{"compound": "La₃ONS₂", "space_group": "C2/m", "system": "nitrogen on the sulfur site (N_S), site 4i at 0.21 0 0.16, in the growth that favours it most", "method": "r2SCAN with HSE06 band edges", "formation energy at the VBM for charge state 0 [eV]": 2.04, "formation energy at the VBM for charge state -1 [eV]": 2.97}
{"compound": "molybdenite (MoS₂)", "space_group": "P6₃/mmc", "system": "chromium interstitial (Crᵢ), in the growth that favours it most", "method": "r2SCAN+rVV10 with HSE06 band edges", "remark": "further charges may be stable", "formation energy at the VBM for charge state +2 [eV]": 0.50, "formation energy at the VBM for charge state +1 [eV]": 0.71}
{"compound": "GaAlP₂", "space_group": "R3m", "system": "interstitial aluminum (Alᵢ), in the growth that favours it most", "method": "r2SCAN with HSE06 band edges", "remark": "further charges may be stable", "formation energy at the VBM for charge state +1 [eV]": 1.87}
{"compound": "LiTaO₃", "space_group": "Pnma", "system": "lithium vacancy (V_Li), in the growth that favours it most", "method": "r2SCAN with HSE06 band edges", "remark": "further charges may be stable", "formation energy at the VBM for charge state +1 [eV]": 2.04, "formation energy at the VBM for charge state -1 [eV]": 3.03}
{"compound": "Rb₃Ac₂BiS₆", "space_group": "C2/m", "system": "magnesium incorporated on the actinium sublattice (Mg_Ac), in the growth that favours it most", "method": "r2SCAN+rVV10 with HSE06 band edges", "formation energy at the VBM for charge state +3 [eV]": -1.01}
{"compound": "SrSnO₃", "space_group": "Imma", "system": "tin vacancy (V_Sn), in the growth that favours it most", "method": "r2SCAN with HSE06 band edges", "remark": "The perfect crystal gains by a distortion that a defect or a carrier set off in another calculation, so it is probably unstable at 0 K, and these numbers are for the undistorted form", "formation energy at the VBM for charge state -3 [eV]": 11.62, "formation energy at the VBM for charge state -4 [eV]": 13.47}
{"compound": "GaAlSb₂", "space_group": "P4̄m2", "system": "antimony on the gallium site (Sb_Ga), in the growth that favours it most", "method": "r2SCAN+rVV10 with HSE06 band edges", "formation energy at the VBM for charge state +2 [eV]": 0.53, "formation energy at the VBM for charge state +1 [eV]": 0.77, "formation energy at the VBM for charge state -2 [eV]": 4.33}
{"compound": "CuNbS3", "space_group": "Pnma", "system": "Nb on Cu's site, in the growth that favours it most", "method": "r2SCAN with HSE06 band edges", "remark": "further charges may be stable", "formation energy at the VBM for charge state +4 [eV]": 0.48}
{"compound": "CdBeS₂", "space_group": "Pna2₁", "system": "manganese incorporated on the cadmium sublattice (Mn_Cd), in the growth that favours it most", "method": "r2SCAN with HSE06 band edges", "remark": "further charges may be stable", "formation energy at the VBM for charge state 0 [eV]": 0.10}
{"compound": "orthorhombic-I ZrO₂", "system": "chromium incorporated on the zirconium sublattice (Cr_Zr), in the growth that favours it most", "method": "r2SCAN with HSE06 band edges", "formation energy at the VBM for charge state +1 [eV]": 0.21}
{"compound": "Hf₃TiO₈", "space_group": "P1̄", "system": "chromium incorporated on the hafnium sublattice (Cr_Hf), site 2i at 0.22 0.79 0.77, in the growth that favours it most", "method": "r2SCAN with HSE06 band edges", "formation energy at the VBM for charge state +2 [eV]": -1.60, "formation energy at the VBM for charge state +1 [eV]": -0.48, "formation energy at the VBM for charge state 0 [eV]": 1.06, "formation energy at the VBM for charge state -1 [eV]": 3.12}
{"compound": "AgNiSbS3", "space_group": "P212121", "system": "Mn on Ni's site, in the growth that favours it most", "method": "r2SCAN with HSE06 band edges", "remark": "further charges may be stable", "formation energy at the VBM for charge state +1 [eV]": -0.25, "formation energy at the VBM for charge state 0 [eV]": 1.32}